Within DD-PBE0 on HSE06 geometries, a pair made of a nitrogen atom occupying an oxygen lattice site and a scandium atom occupying a zirconium lattice site in m-O2Zr (charge +1, spin 1/2, on the O site with 3 Zr at a mean 2.09 Å, about C1 symmetry, nucleus: Zr with 6 O at 2.06 to 2.27 Å and 1 N at 2.25 Å, 2.25 Å from the atom with the most spin) (remark: the isotropic part is numerically unsure by about 3 MHz; the isotropic part lacks core polarization) is found to have an isotropic ⁹¹Zr hyperfine coupling a of 10.6 MHz.